Task: estimate the DFT (LDA) result for Cu-site Cd (Cd_{Cu}) in NiCuAl [P3m1] (x_Cd = 25%).
Answer: density of electronic states g(E) within roughly 0.4 eV on either side of the Fermi level 0.556 states/eV per atom

Task: estimate the DFT-PBE result for a neutral vacancy on the Ni sublattice (V_{Ni}) (next to 4 Fe, 4 Ni and 4 Pt) in Fe2Pt3Ni3 [P-4m2] (32-atom supercell).
Answer: density of electronic states g(E) within roughly 0.4 eV on either side of the Fermi level 0.943 states/eV per atom, spin polarization near the Fermi level -48.40 %, net spin magnetic moment per cell 37.41 Bohr magnetons and max. atomic spin moment ms 3.103 Bohr magnetons

Q: What does DFT-PBEsol give for Si2C [Pm] (remark: doubtful)?
A: The density of electronic states g(E) within roughly 0.4 eV on either side of the Fermi level is 0.181 states/eV per atom.

Task: estimate the DFT-PBEsol result for ScSbSeTe2 [R3m] (biaxially strained by -1% in the ordered crystal's own (0001) plane) (remark: doubtful).
Answer: density of electronic states g(E) within roughly 0.4 eV on either side of the Fermi level 0.071 states/eV per atom

Task: estimate the DFT-PBEsol result for MgW [Cmmm] (-1% biaxial strain in the (010) plane).
Answer: density of electronic states g(E) within roughly 0.4 eV on either side of the Fermi level 0.574 states/eV per atom

Q: What does DFT-PBEsol give for a neutral Ir vacancy in IrCoAl4 [P4/mmm] (24-atom cell)?
A: The density of electronic states g(E) within roughly 0.4 eV on either side of the Fermi level is 0.428 states/eV per atom.

Task: estimate the LAK result for TiWO4 [Pc].
Answer: density of electronic states g(E) within roughly 0.4 eV on either side of the Fermi level 0.442 states/eV per atom

Task: estimate the DFT-PBE result for P-site S (S_{P}) in Ga2Al2N3P [P3m1] (substituted fraction x = 1/4).
Answer: density of electronic states g(E) within roughly 0.4 eV on either side of the Fermi level 0.102 states/eV per atom

Task: estimate the DFT-r2SCAN result for a neutral C self-interstitial (C_{i}) in W2CSi [P63/mmc] (32-atom supercell) (remark: doubtful: the cells may differ in a second way, such as a distortion that only some of them made, so their differences needn't come from the stated change).
Answer: density of electronic states g(E) within roughly 0.4 eV on either side of the Fermi level 0.458 states/eV per atom

Q: What does DFT-PBEsol give for a neutral vacancy on the P sublattice (V_{P}) in cubic ZrP (32-atom supercell)?
A: The density of electronic states g(E) within roughly 0.4 eV on either side of the Fermi level is 0.472 states/eV per atom.

Q: What does TPSS give for W3Ta3B2P2 [Amm2]?
A: The density of electronic states g(E) within roughly 0.4 eV on either side of the Fermi level is 0.507 states/eV per atom.

Q: What does DFT-r2SCAN give for WMo3Se2Te6 [Pm]?
A: The density of electronic states g(E) within roughly 0.4 eV on either side of the Fermi level is 0.299 states/eV per atom.

Task: estimate the DFT (LDA) result for ZrPbH3 [Cmcm].
Answer: density of electronic states g(E) within roughly 0.4 eV on either side of the Fermi level 0.225 states/eV per atom

Q: What does DFT-PBE give for NbMoTaVS8 [Pmmm]?
A: The density of electronic states g(E) within roughly 0.4 eV on either side of the Fermi level is 0.644 states/eV per atom, the spin polarization near the Fermi level is 12.96 % and the max. atomic spin moment ms is 0.909 Bohr magnetons.

Task: estimate the DFT-PBEsol result for Sn-site As (As_{Sn}) in SnC [Pnnm] (x_As = 25%).
Answer: density of electronic states g(E) within roughly 0.4 eV on either side of the Fermi level 0.256 states/eV per atom

Task: estimate the DFT-PBE result for a neutral vacancy on the Rh sublattice (V_{Rh}) in LaLuRh6B4 [P6/mmm] (36-atom supercell).
Answer: density of electronic states g(E) within roughly 0.4 eV on either side of the Fermi level 0.396 states/eV per atom